{"formula": "amorphous Al75Hf25 oxide", "xc": "r2SCAN with HSE06's shift", "remark": "a learned potential made the glass", "calculated Tauc gap energy E_T [eV]": 5.89, "refractive index at 633 nm": 1.791}
{"formula": "amorphous germanium-arsenic-selenium (22 at.% Ge, 27 at.% As and 51 at.% Se)", "xc": "r2SCAN with HSE06's shift", "remark": "a learned potential made the glass", "refractive index at 1550 nm": 2.850}
{"formula": "amorphous iron-cobalt-tantalum (75 at.% Fe, 14 at.% Co and 11 at.% Ta)", "xc": "r2SCAN", "remark": "a learned potential made the glass", "material density [g/cm³]": 9.282, "mean number of nearest neighbours": 12.7, "mean bond distance [Å]": 2.624, "formation energy per atom [eV per atom]": 0.104}
{"formula": "amorphous Si-P-Zr-O (cation ratio Si:P:Zr = 67:20:13)", "xc": "r2SCAN", "remark": "a learned potential made the glass", "static relative permittivity ε_r": 4.95}
{"formula": "amorphous Hf22.2Al15.4O51.7N10.6", "xc": "r2SCAN+rVV10", "remark": "a learned potential made the glass", "material density [g/cm³]": 7.469, "tensile modulus [GPa]": 147, "average cation CN": 5.42, "mean bond distance [Å]": 2.018, "formation energy per atom [eV per atom]": -3.15}
{"formula": "amorphous Si26.5Al15.5O21.5N36.5", "xc": "r2SCAN with HSE06's shift", "remark": "a learned potential made the glass", "calculated Tauc gap energy E_T [eV]": 4.93, "refractive index at 633 nm": 1.886}
{"formula": "amorphous Al–Sr–La–O–N (34 at.% Al, 6.8 at.% Sr, 4.5 at.% La, 35 at.% O and 19.7 at.% N)", "xc": "r2SCAN", "remark": "a learned potential made the glass", "static relative permittivity ε_r": 11.1}
{"formula": "amorphous La-Sr-O (cation ratio La:Sr = 57:43)", "xc": "r2SCAN with HSE06's shift", "remark": "a learned potential made the glass", "calculated Tauc gap energy E_T [eV]": 4.35, "refractive index at 633 nm": 1.965}